Calculated properties

compound; symmetry; system; method; remark; result
Li2O4SnZn; I-4m2; (1 0 0) face; PET-MAD, on structures that it relaxed and DFT didn't; on (100), N next to Sn, H to O and Sn; "ΔE‡(NH3* dissociation, MLIP//MLIP) 0.60 eV; ETS for NH3 dissociation (relaxed and evaluated with an ML potential) -0.286 eV"
GeLa; Pnma; (0 0 1) face; PET-MAD, on structures that it relaxed and DFT didn't; on (001), N next to La, H to Ge and La; "ΔE‡(NH3* dissociation, MLIP//MLIP) 0.54 eV; ETS for NH3 dissociation (relaxed and evaluated with an ML potential) -0.309 eV; MLIP energy of adjacent coadsorbed NH3 fragments (MLIP-relaxed structures) -1.38 eV"
Al6Co5Mn; Cmmm; (1 0 0) face; PET-MAD, on structures that it relaxed and DFT didn't; on (100), next to Mn; "ΔE‡(NH3* dissociation, MLIP//MLIP) 1.09 eV; ETS for NH3 dissociation (relaxed and evaluated with an ML potential) -0.154 eV"